DFT results

Sc4O in Cmce, No. 64, (110) surface plane, 8.4 Å film
functional: r2SCAN
WF: 2.90 eV

MgLaCoAl2 in P4/mmm, neutral Al-on-La antisite, 30-atom cell
functional: r2SCAN
mean outward relaxation of the nearest neighbours around the defect: -0.256 Å
max. displacement of host atoms: 0.292 Å

Cu8Sn in I4/mmm, No. 139, (001) surface plane, 3.7 Å film
functional: r2SCAN
surface energy: 1.43 J/m²

Zr4N3 in I4/mmm, (100) surface, 6.8 Å film
functional: r2SCAN
surface energy: 1.59 J/m²

L12 TiRh3, Lu-on-Ti substitution (LuTi), 12.5% Lu
functional: PBEsol
electronic density of states near the Fermi level (within about 0.4 eV): 0.910 states/eV per atom

YNi4Ga2Al in R-3m, No. 166, (11-20) surface plane, 4.0 Å film
functional: HSE06
electronic density of states near the Fermi level (within about 0.2 eV): 0.520 states/eV per atom

Fe3Pt2Ni in C2/m, No. 12
functional: PBEsol
lowest optical-branch frequency at the BZ center (negative for an imaginary mode): 75.90 1/cm

Ti12ZnGa3 in P4/mmm, No. 123, In-on-Ga substitution (InGa) (site 2 of 2), 1 in 6
functional: MACE-MPA-0 (machine-learned potential)
substitutional energy: 0.91 eV

Ta2VO6 in P42/mnm, Ru substituting for Ta, 1 in 8
functional: HSE03
remark: not the ground state; doubtful: the run may have ended in a false, metastable or unconverged electronic or spin state
calculated width of the largest electronic gap close to E_F: 0.549 eV
calculated HOMO-LUMO gap: 0.000 eV
maximum local spin moment: 1.973 μB

Sr5Ta3SbO15 in P3m1
functional: GAM
remark: doubtful: it includes the strain energy of another functional's geometry
ΔE_mix vs. P-3m1 Sr5Ta4O15 and P-3m1 Sr5Sb4O15: -1.632 meV/atom

KAuS3 in C2/c, No. 15, (001) surface plane, 3.4 Å film
functional: PET-OMat-S (machine-learned potential)
surface energy: 0.08 J/m²

Ta2W in Cmcm, No. 63, (110) surface plane, 9.4 Å film
functional: HSE06
electronic density of states near the Fermi level (within about 0.2 eV): 0.675 states/eV per atom

La2ZrPd9 in P4/mmm, No. 123, neutral Zr-on-La antisite (ZrLa), 24-atom cell
functional: r2SCAN
mean outward relaxation of the nearest neighbours around the defect: -0.071 Å
max. displacement of host atoms: 0.115 Å

In3Se in R-3m, No. 166, (10-10) surface plane, 3.4 Å film
functional: HISS
remark: doubtful
electronic density of states near the Fermi level (within about 0.2 eV): 0.303 states/eV per atom

InSbS3 in C2/m, No. 12
functional: HSE06+D3
calculated band gap E_g: 1.76 eV

Sc2Ni3Zn in P63/mmc, No. 194, Mg-on-Sc substitution (MgSc), 1 in 12
functional: r2SCAN
substitutional energy: 0.51 eV

MgHg3SeTe3 in Pmm2, No. 25
functional: PBEsol
formation energy per atom: -0.35 eV/atom

V6AlSn in Pm-3, No. 200
functional: HISS
calculated band gap E_g: 0.00 eV

Zr3Au2In in P4/mmm, No. 123, (101) surface plane, 12.0 Å film
functional: v2-sregTM
electronic density of states near the Fermi level (within about 0.2 eV): 1.052 states/eV per atom

La2Cu2Ga in Immm
functional: PBEsol
calculated band gap E_g: 0.00 eV

Ti2ZrMoSe8, neutral Se vacancy (next to 1 Mo and 2 Ti) in a sheet, 24-atom cell
functional: r2SCAN
electronic density of states near the Fermi level (within about 0.4 eV): 0.289 states/eV per atom
spin polarisation in the vicinity of the Fermi level: 27.09 %
total spin moment per cell: 5.987 μB
maximum local spin moment: 1.952 μB

aragonite calcium carbonate in Pnma, No. 62, (001) surface plane, 15.9 Å film
functional: PBEsol
VBM depth below vacuum: 5.07 eV

Ga4AlP3Sb2 in Cm, No. 8, neutral P-on-Ga antisite (PGa) (site 2 of 4), 30-atom cell, from the pure elements
functional: HSE06
remark: doubtful: it includes the strain energy of another functional's geometry
defect formation energy: 2.36 eV

Ca3RuO6 in R-3, F substituting for O (site 2 of 2), 1 in 24
functional: r2SCAN
total spin moment per cell: 9 μB
maximum local spin moment: 1.448 μB

Pt3Cu2Al10 in C2/m
functional: HSE06
remark: doubtful
electronic density of states near the Fermi level (within about 0.4 eV): 0.312 states/eV per atom

Hf2Co6B, (111)-oriented film, about 9 Å thick (on the ordered crystal's own axes), with Fe for the outermost Co
functional: PBEsol+DMFT
largest local d moment surviving at long times in the paramagnet: 1.506 μB
instantaneous d-shell moment (maximum over sites): 2.175 μB
quasiparticle mass renormalization: 2.626

BaCuBiSe3 in P21/m, (010) surface, 8.3 Å film
functional: N12
remark: doubtful: it includes the strain energy of another functional's geometry
surface energy: 0.30 J/m²

La5In2As in I4/mcm, neutral As-on-In antisite, 32-atom cell, from the pure elements
functional: r2SCAN
defect formation energy: -1.56 eV

TaMoS4 in Pmma, No. 51
functional: HSE06+D3(BJ)
electronic density of states near the Fermi level (within about 0.4 eV): 0.303 states/eV per atom
G_H: 45.32 GPa
aggregate Young's modulus Y (VRH): 111.8 GPa
Poisson's ratio (Hill): 0.234

Cd2HgTe3 in Imm2, No. 44, (010) surface plane, 20.7 Å film
functional: HSE06
electron affinity (EA): 4.17 eV

ZrV2O7 in Pa-3, W substituting for Zr, 1 in 4
functional: r2SCAN
remark: doubtful
substitutional energy: 4.59 eV

Fe2Pd9Ni in P4/mmm, No. 123, neutral Ni vacancy (VNi), 48-atom cell
functional: r2SCAN
remark: doubtful
total spin moment per cell: 42.19 μB